{"formula": "PbZrO₃ (lead zirconium oxide)", "sg": "Amm2", "case": "(001) in-plane biaxial strain of +1.2%", "xc": "HSEsol", "calculated band-gap energy [eV]": 3.59}
{"formula": "BAs", "case": "atomically thin sheet", "xc": "HSE06@PBE", "calculated band-gap energy [eV]": 1.18}
{"formula": "In₂CdGeO₆", "sg": "P6̄m2", "case": "at 10 GPa", "xc": "DFT-PBE", "calculated band-gap energy [eV]": 0.00}
{"formula": "Li₂Nb₄O₁₁ (lithium niobium oxide)", "sg": "C2/m", "case": "at 9 GPa", "xc": "DFT-HSE06", "calculated band-gap energy [eV]": 4.04}
{"formula": "BaSrZr₂O₆ (barium strontium zirconium oxide)", "sg": "Imm2", "case": "at 4 GPa", "xc": "HSE06@PBE", "calculated band-gap energy [eV]": 5.42}
{"formula": "Al6N5P", "sg": "Cm", "case": "-3% biaxial strain in the (001) plane", "xc": "DFT-PBE", "calculated band-gap energy [eV]": 0.30}
{"formula": "ordered Sn₀.₅Ge₀.₅Se", "case": "atomically thin sheet, strained +2.4% along both in-plane axes", "xc": "HSEsol", "calculated band-gap energy [eV]": 1.57}
{"formula": "SnHf3C2Ge2", "sg": "P3m1", "xc": "DFT-PBE", "calculated band-gap energy [eV]": 0.00}
{"formula": "B₃PAs₂", "sg": "Imm2", "xc": "mBJ", "calculated band-gap energy [eV]": 1.77}
{"formula": "ordered In₀.₂₅Ga₀.₇₅S", "sg": "P3m1", "xc": "r2SCAN+D3(BJ)", "calculated band-gap energy [eV]": 1.67}
{"formula": "TaNb₅N₆ (tantalum niobium nitride)", "sg": "Imm2", "case": "uniaxially strained by -1% along [001]", "xc": "DFT-r2SCAN", "calculated band-gap energy [eV]": 0.00}
{"formula": "Zr₂Si₃C₅", "sg": "P3m1", "xc": "HSE06@PBE", "calculated band-gap energy [eV]": 1.68}